DFT results

formula, symmetry, system, functional, remark, defect formation enthalpy ΔHf [eV]
PtTe, R-3m, "neutral tellurium vacancy (V_Te), in the platinum-rich limit, using a cell of 28 atoms", PET-OMAD-S (machine-learned potential), doubtful: it includes the strain energy of another functional's geometry, 1.96